{"formula": "W(C2H4)Cl4 adsorbed on W(110)", "xc": "r²SCAN+rVV10//rev-vdW-DF2", "remark": "the same calculation in rev-vdW-DF2 missed its lab check; some starts fell apart, so it may be short-lived", "formation energy ΔEf with respect to solid tungsten and gaseous CH4, HCl and H2 [eV]": -4.81}
{"formula": "c-indium(III) oxide", "case": "nitrogen–nitrogen defect pair (N_O–N_O), charge +3, spin 1/2, about C1 symmetry, nucleus: In with 4 O at 2.06 to 2.12 Å and 2 N at 2.34 to 2.40 Å, 2.4 Å from the atom with the most spin", "xc": "HSE06", "quadrupolar coupling constant CQ of ¹¹⁵In [MHz]": 489, "quadrupolar asymmetry parameter ηQ": 0.20, "spin density integrated over the atom's Voronoi cell [electrons]": 0.009, "PAW-sphere s spin population of the atom [electrons]": -0.002, "p-orbital spin population in the atom's PAW sphere [electrons]": -0.002, "integrated d spin density inside the atomic PAW sphere [electrons]": 0.006}
{"formula": "amorphous HfO2 with 6.7 OH per nm²", "case": "reaction [C6H6N]* + MoCl5 → Cl* + [C6H6N]MoCl4 at a full inhibitor layer of aniline (bound by aniline + OH* → C6H6N* + H2O; 4.2 per nm²), 1.19 nm² cell", "xc": "rev-vdW-DF2//r²SCAN+rVV10", "remark": "not checked against measurements; one patch of a glass that a learned potential made; the separated products may be too high", "net reaction energy with reactants and products at infinite separation [eV]": -0.97}
{"formula": "monoclinic (P21/c) Hf0.5Zr0.5O2 with Si on 6.25% of the cation sites", "case": "stress-free, one quasi-random Hf15Zr15Si2O64 cell", "xc": "LDA", "remark": "not checked against measurements", "mean electronic dielectric constant": 5.03}
{"formula": "clean Cu(100)", "case": "intact adsorbed pyridine, coverage 0.99 per nm²", "xc": "r²SCAN on r²SCAN+rVV10 geometries", "Φ_(surface+adsorbate) [eV]": 3.81}
{"formula": "Cl atom elimination from SiHClI2 upon gas-phase electron capture to leave the SiHI2⁻ anion", "xc": "ωB97M-V//ωB97X-D3(BJ)", "remark": "not checked against measurements", "thermodynamic energy threshold E_thr at 0 K [eV]": 1.65}
{"formula": "the transition state of the gas-phase protolysis ScBr3 + HCOOH → Sc(HCOO)Br2 + HBr", "case": "singlet path", "xc": "ωB97X-D3(BJ)", "r(Sc–Br) for the bond being broken [Å]": 2.70, "Mayer bond index of the breaking Sc···Br bond": 0.50, "r(H–O) for the bond being broken [Å]": 1.56, "Mayer bond index of the breaking H···O bond": 0.11, "Sc···O separation in the nascent bond [Å]": 2.06, "Mayer bond order of the incipient Sc···O bond": 0.84}
{"formula": "gas-phase reaction In(OAc)3 → In(OAc)2 + OAc", "xc": "a collision-limit estimate on ωB97M(2)//PBE0-D3(BJ)", "remark": "not checked against measurements", "log10 of an upper bound on the high-pressure rate constant in s⁻¹ at 200 °C": -25.4, "log10 of an upper bound on the high-pressure rate constant in s⁻¹ at 300 °C": -17.5, "log10 of an upper bound on the high-pressure rate constant in s⁻¹ at 400 °C": -11.9}
{"formula": "adatom of aluminum on the C15 Al2Y(100) surface that ends in a plane of yttrium", "case": "ideal cut, lowest-energy termination", "xc": "RPBE", "remark": "the same calculation in r2SCAN missed its lab check on pure metals' adatoms; this ideal face wouldn't be stable in equilibrium", "barrier height for defect migration along the slower of two perpendicular surface axes [eV]": 0.88, "activation energy of diffusion, formation plus migration (along the slower of two perpendicular surface axes, stoichiometric crystal at 300 °C) [eV]": 1.04, "E_mig along the faster of two orthogonal surface directions [eV]": 0.68, "activation energy of diffusion, formation plus migration (along the faster of two perpendicular surface axes, stoichiometric crystal at 300 °C) [eV]": 0.84}
{"formula": "pseudomorphic Nb/W(110)", "case": "2 monolayers", "xc": "r²SCAN+rVV10", "workfunction [eV]": 4.80, "closest film–substrate contact to W, first film layer [Å]": 2.80, "average Bader charge of the first-layer atoms [e]": 0.33, "size of the outermost atomic layer's Hirshfeld spin moment, per atom [μ_B]": 0.00, "top-layer d-band centroid relative to the Fermi energy [eV]": 1.01}
{"formula": "additional H atom in a-TiN", "case": "mean over cells, no tunneling", "xc": "RPBE + harmonic transition-state theory on rescaled r²SCAN geometries and vibrations", "remark": "not checked against measurements; for H in metallic glasses such barriers are mostly above the measured ones; a learned potential made the glass; may be off by several orders of magnitude", "decadic logarithm of the 25 °C diffusion constant in m²/s": -36.8, "decadic logarithm of the 100 °C diffusion constant in m²/s": -30.7, "decadic logarithm of the 400 °C diffusion constant in m²/s": -19.7}
{"formula": "amorphous InGaZnO4", "case": "In atom (with a share of the trapped electrons; neighbours O at 2.13, 2.16 and 2.18 Å; nearest metal In at 2.80 Å; 3.43 Å from the defect) at interstitial H (charge -1; as a hydroxyl; nearest metals Zn at 2.2 Å, Ga at 2.4 Å, Ga at 2.6 Å, In at 2.7 Å and Ga at 3.1 Å)", "xc": "r²SCAN", "remark": "such values missed their lab check, which had only other elements; a learned potential made the glass; the structure isn't a minimum in HSE06; metals trap two of the electrons, and in HSE06 such forms are almost never as stable as charge +1; includes a lasting rearrangement of the glass", "indium-115 quadrupolar coupling C_Q [MHz]": -265, "ηQ": 0.81}
{"formula": "gas-phase dissociative ionization e⁻ + Ru(allyl)2(cod) → Ru(allyl)(cod)⁺ + allyl + 2 e⁻", "case": "cod: 1,5-cyclooctadiene", "xc": "ωB97M-V//ωB97X-D3(BJ)", "remark": "not checked against measurements", "thermodynamic energy threshold E_thr at 0 K [eV]": 8.66}
{"formula": "gas-phase dissociative ionization e⁻ + CuEt → Cu + C2H5⁺ + 2 e⁻", "xc": "B2GP-PLYP-D3(BJ)//ωB97X-D3(BJ)", "remark": "not checked against measurements", "thermodynamic energy threshold E_thr at 0 K [eV]": 10.28}
{"formula": "neutral Li atom interacting with a neutral I atom in vacuum", "case": "lowest electronic state found, classical scattering by the repulsive part of the potential, by centre-of-mass energy", "xc": "scalar-relativistic Hartree-Fock", "remark": "not checked against measurements", "σMT(E = 100 eV) [Å²]": 2.39, "σMT(E = 300 eV) [Å²]": 1.24, "σMT(E = 1000 eV) [Å²]": 0.515, "σMT(E = 3000 eV) [Å²]": 0.203}
{"formula": "adsorbed SiHCl3 on a bare α-Al2O3 (0001) surface", "case": "coverage 0.73 per nm², intact", "xc": "HSE06-D3//r²SCAN+rVV10", "remark": "not checked against measurements; at best metastable, as a reacted form is lower in r2SCAN+rVV10; a bond of the surface opens", "adsorption energy E_ads (negative = exothermic) [eV]": -1.55}